Computed values

monoclinic AgGeTeO₆ (space group #15), at a temperature of 300 K / r2SCAN / median heat-carrier MFP: 49 nm / median vg of heat-carrying phonons: 2.8 km s⁻¹ / thermal-conductivity-weighted median phonon lifetime: 17 ps